Simulation summary

Within r2SCAN, Cu substituting for Ru at the Σ5 (310)[001] symmetric tilt grain boundary in RuAl with the CsCl structure (most stable site, one solute atom per 0.84 nm²) is found to have a minimum Cu-Al distance from the solute of 2.36 Å, a minimum Cu-Ru distance from the solute of 2.54 Å, a Bader charge of the Cu solute of -0.35 e, a Hirshfeld-partitioned magnetic moment of solute Cu of 0.00 Bohr magnetons and a volume of the Voronoi polyhedron around the Cu solute of 15.8 Å3.